{"compound": "CH3C(O)NCH2 adsorbed on Ru(10-15)", "method": "RPBE//rev-vdW-DF2", "remark": "the same calculation in rev-vdW-DF2 missed its lab check", "Ead (negative = bound) [eV]": -2.11, "ΔEf [CH₄(g)/NH₃(g)/H₂O(g)/H₂(g) reference] [eV]": 3.24}